Simulation summary

DFT (r2SCAN) gives a Ga atom (bonded to 4 O; to 5 O without the defect; 2.39 Å from the defect) at an O vacancy holding two H (charge +2; as one H on metal and a hydroxyl; the missing O was bonded to 2 In and 2 Ga; nearest metals Ga at 1.8 Å, In at 2.0 Å, Ga at 2.4 Å, In at 2.6 Å and In at 3.7 Å) in amorphous InGaZnO4 (cooled at 270 K/ps) (remark: not checked against measurements; a learned potential made the glass; without the cell's charged background, about 0.2 eV higher per unit of positive charge; with the core hole its sign may differ) a Ga 1s BE shift (initial state only) vs. mean Ga BE of the defect-free film of 0.65 eV and a Ga 1s binding energy shift without final-state effects, relative to the same atom in the absence of the defect of 0.35 eV. DFT (r2SCAN) predicts that a Ga atom (bonded to 4 O; 3.91 Å from the defect) at interstitial H (charge -1; as a hydroxyl; nearest metals Ga at 2.0 Å, Ga at 2.5 Å, Ga at 2.5 Å, Ga at 3.1 Å and Ga at 3.7 Å) in amorphous Ga2O3 (remark: not checked against measurements; a learned potential made the glass; metals trap two of the electrons, and in HSE06 such forms are almost never as stable as charge +1; without the cell's charged background, about 0.2 eV higher per unit of positive charge; with the core hole its sign may differ) has a Ga 1s BE shift (initial state only) vs. mean Ga BE of the defect-free film of -0.07 eV and a Ga 1s binding energy shift without final-state effects, relative to the same atom in the absence of the defect of -0.13 eV.